First-principles data

We ran DFT-r2SCAN on orthorhombic Rh8InSb2 [Immm, orthorhombic] and found that its interband ε2 (0.5 eV) is 97, its interband ε2 (0.75 eV) is 84, its interband ε2 (1 eV) is 66, its interband ε2 (1.25 eV) is 55, its interband ε2 (1.5 eV) is 44 and its interband ε2 (2 eV) is 26.
When orthorhombic ScMoB3 [Cmcm, orthorhombic] is calculated with DFT-r2SCAN, the interband ε2 (3 eV) is 13 and the interband ε2 (5 eV) is 11.
When rhombohedral Ti4MoC4N [R-3m, rhombohedral] is calculated with DFT-r2SCAN, the interband ε2 (0.5 eV) is 72, the interband ε2 (0.75 eV) is 48, the interband ε2 (1 eV) is 25, the interband ε2 (1.25 eV) is 16, the interband ε2 (1.5 eV) is 10 and the interband ε2 (2 eV) is 10.
When tetragonal ThRu4B4 [I4_1/acd, tetragonal] is calculated with DFT-r2SCAN, the interband ε2 (0.5 eV) is 15, the interband ε2 (0.75 eV) is 22, the interband ε2 (1 eV) is 32, the interband ε2 (1.25 eV) is 34, the interband ε2 (1.5 eV) is 35 and the interband ε2 (2 eV) is 31.
When orthorhombic Sr2Pt5Ag5 [Pmmm, orthorhombic] is calculated with DFT-r2SCAN, the interband ε2 (0.5 eV) is 20, the interband ε2 (0.75 eV) is 15, the interband ε2 (1 eV) is 19, the interband ε2 (1.25 eV) is 24, the interband ε2 (1.5 eV) is 26 and the interband ε2 (2 eV) is 22.
When tetragonal Ba2Pd4PtSb3 [P-4m2, tetragonal] is calculated with DFT-r2SCAN, the interband ε2 (3 eV) is 6.8 and the interband ε2 (5 eV) is 6.4.
When ScHf2Rh [Immm] is calculated with DFT-r2SCAN, the interband ε2 (3 eV) is 12 and the interband ε2 (5 eV) is 11.
We ran DFT-r2SCAN on tetragonal HfZr4C5 [I4/mmm, tetragonal] and found that its interband ε2 (0.5 eV) is 30, its interband ε2 (0.75 eV) is 32, its interband ε2 (1 eV) is 25, its interband ε2 (1.25 eV) is 20, its interband ε2 (1.5 eV) is 18 and its interband ε2 (2 eV) is 15.
We ran DFT-r2SCAN on TaNi3 [Pmmn] and found that its interband ε2 (0.5 eV) is 36, its interband ε2 (0.75 eV) is 32, its interband ε2 (1 eV) is 30, its interband ε2 (1.25 eV) is 31, its interband ε2 (1.5 eV) is 33 and its interband ε2 (2 eV) is 27.
We ran DFT-r2SCAN on tetragonal CaPd4 [I4/m, tetragonal] and found that its interband ε2 (3 eV) is 12 and its interband ε2 (5 eV) is 5.0.
We ran DFT-r2SCAN on monoclinic YPt2Ge3 [C2/m, monoclinic] and found that its interband ε2 (0.5 eV) is 56, its interband ε2 (0.75 eV) is 40, its interband ε2 (1 eV) is 35, its interband ε2 (1.25 eV) is 29, its interband ε2 (1.5 eV) is 28 and its interband ε2 (2 eV) is 24.
We ran DFT-r2SCAN on orthorhombic MgRh2B2 [Fddd, orthorhombic] and found that its interband ε2 (3 eV) is 12 and its interband ε2 (5 eV) is 7.2.
When trigonal SrAl2Si2 [P-3m1, trigonal] is calculated with DFT-r2SCAN, the interband ε2 (0.5 eV) is 0.70, the interband ε2 (0.75 eV) is 0.24, the interband ε2 (1 eV) is 0.18, the interband ε2 (1.25 eV) is 3.4, the interband ε2 (1.5 eV) is 8.5 and the interband ε2 (2 eV) is 9.7.
When orthorhombic LaMgSnBi [Pmmm, orthorhombic] is calculated with r²SCAN+rVV10, the interband ε2 (0.5 eV) is 57, the interband ε2 (0.75 eV) is 41, the interband ε2 (1 eV) is 22, the interband ε2 (1.25 eV) is 14, the interband ε2 (1.5 eV) is 11 and the interband ε2 (2 eV) is 9.3.
We ran DFT-r2SCAN on cubic YbCu4Ag [F-43m, cubic] and found that its interband ε2 (3 eV) is 8.7 and its interband ε2 (5 eV) is 6.1.
When tetragonal La2HfIr4Si3 [P-4m2, tetragonal] is calculated with DFT-r2SCAN, the interband ε2 (0.5 eV) is 32, the interband ε2 (0.75 eV) is 31, the interband ε2 (1 eV) is 27, the interband ε2 (1.25 eV) is 20, the interband ε2 (1.5 eV) is 17 and the interband ε2 (2 eV) is 13.
When LaMg8Pd4 [I4/mmm] is calculated with DFT-r2SCAN, the interband ε2 (0.5 eV) is 150, the interband ε2 (0.75 eV) is 83, the interband ε2 (1 eV) is 44, the interband ε2 (1.25 eV) is 26, the interband ε2 (1.5 eV) is 19 and the interband ε2 (2 eV) is 11.
We ran r²SCAN+U on tetragonal Sr2FeTcO6 [I4/m, tetragonal] and found that its interband ε2 (3 eV) is 2.3 and its interband ε2 (5 eV) is 3.1.
We ran DFT-r2SCAN on CaAuZn2Al [Imm2] and found that its interband ε2 (3 eV) is 7.6 and its interband ε2 (5 eV) is 5.1.
We ran DFT-r2SCAN on TaRhGa [P-6m2] and found that its interband ε2 (0.5 eV) is 17, its interband ε2 (0.75 eV) is 4.3, its interband ε2 (1 eV) is 6.8, its interband ε2 (1.25 eV) is 11, its interband ε2 (1.5 eV) is 18 and its interband ε2 (2 eV) is 19.
When orthorhombic Ir2PtZn4 [Cmmm, orthorhombic] is calculated with DFT-r2SCAN, the interband ε2 (0.5 eV) is 60, the interband ε2 (0.75 eV) is 38, the interband ε2 (1 eV) is 41, the interband ε2 (1.25 eV) is 25, the interband ε2 (1.5 eV) is 18 and the interband ε2 (2 eV) is 13.
When monoclinic RhGeTe4 [C2/m, monoclinic] is calculated with r²SCAN+rVV10, the interband ε2 (3 eV) is 12 and the interband ε2 (5 eV) is 5.9.
When tetragonal LaTaIr [P4/nmm, tetragonal] is calculated with DFT-r2SCAN, the interband ε2 (0.5 eV) is 33, the interband ε2 (0.75 eV) is 19, the interband ε2 (1 eV) is 15, the interband ε2 (1.25 eV) is 21, the interband ε2 (1.5 eV) is 23 and the interband ε2 (2 eV) is 17.
We ran DFT-r2SCAN on ScMgIr2 [Fm-3m] and found that its interband ε2 (3 eV) is 9.2 and its interband ε2 (5 eV) is 14.